Simulation summary

* SrSnSb [P4/nmm], 119Sn Mössbauer spectrum: r2SCAN+rVV10 isomer shift against CaSnO3 or SnO2 (Sn) 2.50 mm/s, quadrupole splitting (Sn) 1.53 mm/s, field gradient Vzz (Sn) -18.5 ×10²¹ V/m², field gradient's asymmetry (Sn) 0.00
* CuMnSnSe4 [Imma], 119Sn Mössbauer spectrum: r2SCAN meta-GGA isomer shift against CaSnO3 or SnO2 (Sn) 1.62 mm/s, quadrupole splitting (Sn) 0.24 mm/s, field gradient Vzz (Sn) -2.84 ×10²¹ V/m², field gradient's asymmetry (Sn) 0.34
* Y5SnS5 [C2/m], 119Sn Mössbauer spectrum: r2SCAN+rVV10 isomer shift against CaSnO3 or SnO2 (Sn) 1.97 mm/s, quadrupole splitting (Sn) -0.18 mm/s, field gradient Vzz (Sn) 1.92 ×10²¹ V/m², field gradient's asymmetry (Sn) 0.84
* MnPd14Sn [P4/mmm], 119Sn Mössbauer spectrum: r2SCAN meta-GGA isomer shift against CaSnO3 or SnO2 (Sn) 1.42 mm/s, quadrupole splitting (Sn) 0.15 mm/s, field gradient Vzz (Sn) -1.87 ×10²¹ V/m², field gradient's asymmetry (Sn) 0.00
* SrZnSn [P63/mmc], 119Sn Mössbauer spectrum: r2SCAN meta-GGA isomer shift against CaSnO3 or SnO2 (Sn) 1.75 mm/s, quadrupole splitting (Sn) 0.36 mm/s, field gradient Vzz (Sn) -4.36 ×10²¹ V/m², field gradient's asymmetry (Sn) 0.00
* SnSiTe3 [C2/m], 119Sn Mössbauer spectrum: r2SCAN+rVV10 isomer shift against CaSnO3 or SnO2 (Sn) 3.13 mm/s, quadrupole splitting (Sn) -0.97 mm/s, field gradient Vzz (Sn) 10.4 ×10²¹ V/m², field gradient's asymmetry (Sn) 0.92
* Nb2Ni2Sn [P42/mnm], 119Sn Mössbauer spectrum: r2SCAN meta-GGA isomer shift against CaSnO3 or SnO2 (Sn) 1.42 mm/s, quadrupole splitting (Sn) -0.97 mm/s, field gradient Vzz (Sn) 11.7 ×10²¹ V/m², field gradient's asymmetry (Sn) 0.00
* UPtSn [P-62m], 119Sn Mössbauer spectrum: r2SCAN meta-GGA isomer shift against CaSnO3 or SnO2 (Sn) 1.76 mm/s
* KAcSnSe3 [P21/m], 119Sn Mössbauer spectrum: r2SCAN+rVV10 isomer shift against CaSnO3 or SnO2 (Sn) 2.87 mm/s, quadrupole splitting (Sn) 0.95 mm/s, field gradient Vzz (Sn) -11.4 ×10²¹ V/m², field gradient's asymmetry (Sn) 0.06
* BaNi3Sn2 [P63/mmc], 119Sn Mössbauer spectrum: r2SCAN meta-GGA isomer shift against CaSnO3 or SnO2 (Sn) 1.81 mm/s, quadrupole splitting (Sn) 0.18 mm/s, field gradient Vzz (Sn) -2.23 ×10²¹ V/m², field gradient's asymmetry (Sn) 0.00
* chalcopyrite ZnSnP2 [I-42d], 119Sn Mössbauer spectrum: r2SCAN meta-GGA isomer shift against CaSnO3 or SnO2 (Sn) 1.63 mm/s, quadrupole splitting (Sn) -0.02 mm/s, field gradient Vzz (Sn) 0.28 ×10²¹ V/m², field gradient's asymmetry (Sn) 0.00
* Pt3Sn2Ge2 [C2/m], 119Sn Mössbauer spectrum: r2SCAN meta-GGA isomer shift against CaSnO3 or SnO2 (Sn) 2.09 mm/s, quadrupole splitting (Sn) 0.40 mm/s, field gradient Vzz (Sn) -4.86 ×10²¹ V/m², field gradient's asymmetry (Sn) 0.00
* LaRh5SnP2 [P4/mmm], 119Sn Mössbauer spectrum: r2SCAN meta-GGA isomer shift against CaSnO3 or SnO2 (Sn) 1.47 mm/s, quadrupole splitting (Sn) 0.56 mm/s, field gradient Vzz (Sn) -6.80 ×10²¹ V/m², field gradient's asymmetry (Sn) 0.00
* ZrTiSnC [P-3m1], 119Sn Mössbauer spectrum: r2SCAN meta-GGA isomer shift against CaSnO3 or SnO2 (Sn) 2.07 mm/s, quadrupole splitting (Sn) 2.56 mm/s, field gradient Vzz (Sn) -30.8 ×10²¹ V/m², field gradient's asymmetry (Sn) 0.00
* Tb2Sn2O7 [Fd-3m], 119Sn Mössbauer spectrum: r2SCAN meta-GGA isomer shift against CaSnO3 or SnO2 (Sn) 0.11 mm/s, quadrupole splitting (Sn) -0.77 mm/s, field gradient Vzz (Sn) 9.32 ×10²¹ V/m², field gradient's asymmetry (Sn) 0.00
* Ba2SnO2Se2 [I4/mmm], 119Sn Mössbauer spectrum: r2SCAN meta-GGA isomer shift against CaSnO3 or SnO2 (Sn) 0.96 mm/s, quadrupole splitting (Sn) 1.03 mm/s, field gradient Vzz (Sn) -12.4 ×10²¹ V/m², field gradient's asymmetry (Sn) 0.00
* Ag6ZnSn [Amm2], 119Sn Mössbauer spectrum: r2SCAN meta-GGA isomer shift against CaSnO3 or SnO2 (Sn) 2.02 mm/s, quadrupole splitting (Sn) -0.05 mm/s, field gradient Vzz (Sn) 0.50 ×10²¹ V/m², field gradient's asymmetry (Sn) 0.87
* Rb4SnO3 [Cc], 119Sn Mössbauer spectrum: r2SCAN+rVV10 isomer shift against CaSnO3 or SnO2 (Sn) 1.60 mm/s, quadrupole splitting (Sn) 1.22 mm/s, field gradient Vzz (Sn) -14.5 ×10²¹ V/m², field gradient's asymmetry (Sn) 0.25
* ScSnF5 [C2/c], 119Sn Mössbauer spectrum: r2SCAN meta-GGA isomer shift against CaSnO3 or SnO2 (Sn) 3.72 mm/s, quadrupole splitting (Sn) 1.43 mm/s, field gradient Vzz (Sn) -16.4 ×10²¹ V/m², field gradient's asymmetry (Sn) 0.57
* ScPdSn [P-62c], 119Sn Mössbauer spectrum: r2SCAN meta-GGA isomer shift against CaSnO3 or SnO2 (Sn) 1.69 mm/s, quadrupole splitting (Sn) 1.00 mm/s, field gradient Vzz (Sn) -10.9 ×10²¹ V/m², field gradient's asymmetry (Sn) 0.82
* Rb2Au2SnS4 [P-1], 119Sn Mössbauer spectrum: r2SCAN+rVV10 isomer shift against CaSnO3 or SnO2 (Sn) 1.39 mm/s, quadrupole splitting (Sn) 0.35 mm/s, field gradient Vzz (Sn) -3.94 ×10²¹ V/m², field gradient's asymmetry (Sn) 0.73
* In3Sn2Bi2 [Immm], 119Sn Mössbauer spectrum: r2SCAN+rVV10 isomer shift against CaSnO3 or SnO2 (Sn) 2.73 mm/s, quadrupole splitting (Sn) -0.35 mm/s, field gradient Vzz (Sn) 4.18 ×10²¹ V/m², field gradient's asymmetry (Sn) 0.02
* La3Rh3Sn [Cmcm], 119Sn Mössbauer spectrum: r2SCAN meta-GGA isomer shift against CaSnO3 or SnO2 (Sn) 1.75 mm/s, quadrupole splitting (Sn) -0.44 mm/s, field gradient Vzz (Sn) 5.32 ×10²¹ V/m², field gradient's asymmetry (Sn) 0.01
* Na2SnSiS4 [Pmn21], 119Sn Mössbauer spectrum: r2SCAN+rVV10 isomer shift against CaSnO3 or SnO2 (Sn) 3.30 mm/s, quadrupole splitting (Sn) 1.87 mm/s, field gradient Vzz (Sn) -21.9 ×10²¹ V/m², field gradient's asymmetry (Sn) 0.41